Sr3CaF8 in I4/mmm, neutral F interstitial, 48-atom cell by PBEsol => net spin moment of the cell 1 μB, largest spin moment on one atom 0.390 μB
Co2 Ga2 Sr1(100) surface in I4/mmm, 6.2 Å thick film by PBEsol+DMFT => largest lasting moment of a d shell in the paramagnet 0.715 μB, largest instantaneous moment of a d shell 1.535 μB, mass enhancement of the quasiparticles 2.388
As1 Cl6 Na2 Rb1 in R-3 by LDA (remark: doubtful) => hole mass (harmonic mean over directions) 5.601 m_e
ordered Cs0.8K0.2H(11-20) surface in R-3m, 6.5 Å thick film by GAM (remark: doubtful: it includes the strain energy of another functional's geometry) => surface energy 0.23 J/m2
ordered Ga0.2Al0.8As(100) surface in I-4m2, 4.0 Å thick film by vdW-DF3-opt2 (remark: doubtful: it includes the strain energy of another functional's geometry) => surface energy 0.72 J/m2
LaRhP in I41md, (110) surface, 4.3 Å film by MS-PBEl => density of states within about 0.2 eV of the Fermi level 0.610 states/eV per atom
Al7 As1 P6 in R3m, point defect Va_P[0] (site 5 of 6), 56-atom host supercell by AM05 (remark: doubtful: the moment doesn't fit the electron count, so bands are partly filled on this k-mesh) => net spin moment of the cell 0.556 μB, largest spin moment on one atom 0.029 μB
Fe4 Pd1 Pt3 in P4/mmm, point defect Pd_Fe[0], 32-atom host supercell, chemical potentials taken from the elemental phases by r2SCAN+rVV10 (remark: doubtful: it includes the strain energy of another functional's geometry) => formation energy 0.19 eV